Computed values

When Ni2Sc4C5 in Pmm2, #25 is calculated with DFT (r2SCAN), the mean Bader basin volume (Sc) is 9.8 Å³, the mean Bader basin volume (Ni) is 13.3 Å³ and the mean Bader basin volume (C) is 12.8 Å³.
We ran DFT (r2SCAN) on RhK6F12 in P-1, #2 and found that its mean Bader basin volume (K) is 19.9 Å³, its mean Bader basin volume (Rh) is 10.5 Å³ and its mean Bader basin volume (F) is 17.0 Å³.